[RPBE + transition-state theory with a kT/h prefactor] N dangling bond (backed by two Si) near the interface of Si2N2O on Si(001), 4.6 Å into the amorphous Si2N2O from interface 1, total charge 0, reaction: N-H → bare N + H on a nearby anion (remark: one path at one site in one model; not checked against measurements): log10(kf/s⁻¹) with zero-point energy correction at 125 °C = -18.0, log10(kf/s⁻¹) with zero-point energy correction at 400 °C = -5.1, log10(k_rev/s⁻¹) with zero-point energy correction at 125 °C = 6.5, log10(k_rev/s⁻¹) with zero-point energy correction at 400 °C = 9.3
[HSE06] O vacancy in the vicinity of the a-In3GaZn2O8/a-Al2O3 interface, at a depth of 1.2 Å in amorphous Al2O3 from interface 1, 3-fold coordinated by Al (remark: one site in one model; this method missed its lab check): 27Al isotropic hyperfine interaction at the main spin-bearing atom, charge state +1 = 417.8 MHz
[r2SCAN+rVV10//rev-vdW-DF2] conversion of adsorbed CH3C(O)CCHC(CCH)CH(CH)CH2 and adsorbed oxygen into adsorbed CH3C(O)CCHC(CCH)CH(C)CH2 and adsorbed OH on Ru(10-15) (remark: the same calculation in rev-vdW-DF2 missed its lab check): transition-state energy relative to the separately adsorbed reactants = 1.58 eV
[LC-ωPBE-D3(BJ)/SMD//B3LYP-D4] scission of the Si–Si bond in the Si native oxide model cluster SiH(OSiH3)(SiH3)-SiH3 by aqueous OH⁻, extra explicit waters: 3, etchant: 1 M, mechanism: associative (remark: this method missed its lab check): ΔG(separated reactants → reactant complex) at 25 °C = 34.7 kJ mol⁻¹, G(first intermediate, adduct) − G(separated reactants) at 25 °C = 13.4 kJ mol⁻¹, ΔG_TS2 (Si-Si breaking, T = 25 °C, relative to the free reactants) = 36.7 kJ mol⁻¹, free energy of intermediate 2, with the bond cleaved and a new group on the centre, relative to the isolated reactants at 25 °C = 21.4 kJ mol⁻¹, G(TS3, H transfer) − G(isolated reactants) at 25 °C = 20.0 kJ mol⁻¹, ΔG of the product complex vs. separated reactants (25 °C) = -90.3 kJ mol⁻¹
[HSE06 at r2SCAN's lattice] corundum (Al2O3), C substituting for O neighboring C substituting for Al, charge +3, C1 symmetry, local vibrational mode: the 3rd highest of 4, shared by the defect's C and C (remark: its lab check passed, but had no case like this; the structure may be metastable in r2SCAN): harmonic vibrational frequency = 1024 cm-1
[ωB97M-V/C-PCM//B3LYP-D4] Si nitride Si-N bond cleavage by HF2⁻ (Si(NH2)2F-NHSiH3 cluster, aqueous phase), extra explicit waters: 2, etchant: 1 M, mechanism: associative (remark: this method missed its lab check; the change with temperature is unreliable; probably overstates the barrier, as another protonated group would leave first; ωB97M-V's Si-N barriers are far below those from measured etch rates): log10(k_Eyring/s⁻¹) per bond at 80 °C with 1 mol/L etchant = 3.9
[DLPNO-CCSD(T)/CBS//B3LYP-D4 plus ωB97M-V/SMD solvation] aqueous cleavage of the Si-O bond of Si(OH)3-OCH3 (a cluster model of deposited SiO2) by F⁻, extra explicit waters: 3, etchant: 1 M, mechanism: associative (remark: this method missed its lab check): largest free energy barrier at 25 °C measured from the reactants or any preceding minimum = 74.8 kJ mol⁻¹, log10(k_Eyring/s⁻¹) per bond at 25 °C with 1 mol/L etchant = -0.3
[ωB97M-V/C-PCM//B3LYP-D4] H2SO4-mediated In–P bond scission in the InP model cluster In(OH)2(H2O)-PH2 in water, with 3 extra waters treated explicitly, 1 mol L⁻¹ preassembled etchant, metal first coordinates the incoming group (remark: this method missed its lab check; includes the metal's uptake of water; the metal may hold too few waters): ΔG(separated reactants → reactant complex) at 25 °C = -86.7 kJ mol⁻¹, first transition-state free energy referenced to the reactants at infinite separation (indium–oxygen bond formation, 25 °C) = -80.0 kJ mol⁻¹, Gibbs free energy of the first intermediate (bond intact, new non-water ligand on the metal) relative to the separated reactants at 25 °C = -112.2 kJ mol⁻¹, free energy at 25 °C of the second activated complex (2 hydrogen transfers) relative to the sum of the individual reactant free energies = -33.4 kJ mol⁻¹, G_rel of intermediate 2 after coordination of a new non-water ligand to the metal and before bond cleavage (25 °C, reference: separated reactants) = -92.6 kJ mol⁻¹, ΔG(separated reactants → In-P cleavage TS3) at 25 °C = -54.5 kJ mol⁻¹
[RPBE//rev-vdW-DF2] CHCHO adsorbed on the Mo(111) surface (remark: the same calculation in rev-vdW-DF2 missed its lab check): ΔEf (vs. CH4(g), H2O(g), H2(g)) = 1.86 eV
[harmonic transition-state theory on RPBE//rev-vdW-DF2] MoO(NH2)(OH)(ad) → MoO(H2O)(NH)(ad) step on the Mo/N termination of β-Mo2N(001): log10 of the rate constant of the forward reaction in s⁻¹ at 200 °C = 3.7, log10 of the rate constant of the forward reaction in s⁻¹ at 300 °C = 5.5, log10 of the rate constant of the forward reaction in s⁻¹ at 400 °C = 6.7, log10 of the reverse rate constant in s⁻¹ at 300 °C = 8.7
[HSE06 (relaxed in HSE06)] interstitial chlorine in amorphous indium gallium zinc oxide (In:Ga:Zn = 1:3:2), site-averaged, Fermi level at the conduction band minimum (n-type limit), ½Cl2 reference (remark: a learned potential made the glass; not checked against measurements): defect formation energy, q = -1 = -0.95 eV
[r2SCAN+rVV10] α-cristobalite SiO2 (101) with silanol number αOH = 4.9 nm⁻² (single silanols), C atom (in C7H11HfO2; bonded to 3 H and O) of the adsorbed product of the step O-Hf(MeCp)2(OMe)* + H2O → O-Hf(MeCp)(OH)(OMe)* + MeCpH (earlier: Hf(MeCp)2Me(OMe) binds at O-H and loses Me as CH4), adsorbate coverage of 0.61 per nm² (remark: the product may have lower forms): interatomic distance between bonded C and H atoms = 1.09 angstrom, interatomic distance between bonded C and O atoms = 1.41 angstrom, height z (z = 0 at the top heavy atom of the adsorbate-free surface) = 1.9 angstrom
[ωB97X-D3(BJ)] gaseous InH2Me, name: dihydrido(methyl)indium: Hirshfeld charge of the indium atom = 0.50 e, stockholder (Hirshfeld) charge on each H atom attached solely to the central In = -0.15 e, Hirshfeld charge of the methyl ligand = -0.19 e
[PBEsol] Si-I, Zn interstitial, ground-state configuration along the migration path (remark: the same calculation in r2SCAN missed its lab check): elastic dipole P at charge +2, Fermi level at the valence band maximum, with Pij = P δij (positive for expansion of the host) = 6.2 eV
[r2SCAN] InGaZnO4 (amorphous, quench rate = 270 K/ps), O atom (bonded to 1 In, 1 Ga and 2 Zn; to 2 In and 2 Zn without the defect; 1.84 Å from the defect) at an O vacancy holding one H (charge +1; as H on metal; the missing O was bonded to 1 In, 1 Ga and 2 Zn; nearest metals Ga at 1.9 Å, In at 2.2 Å, Zn at 2.3 Å, Zn at 2.5 Å and Zn at 3.6 Å) (remark: such values missed their lab check; a learned potential made the glass; includes a lasting rearrangement of the glass; the sign means little, as η is near 1): ¹⁷O quadrupole coupling constant (C_Q) = -2.56 MHz, electric field gradient asymmetry parameter = 0.98
[r2SCAN+rVV10] acetone adsorbed on amorphous Si2N2O with 1.7 NH2, 3.4 OH and 3.4 NH per nm², coverage 0.85 per nm², intact (remark: one small patch, and a learned potential made the glass; the surface is metastable, as it has a lower form): Bader charge on the adsorbate (net, positive for electron loss) = -0.42 e, E_vac(after adsorption) − E_vac(before adsorption) = -0.39 eV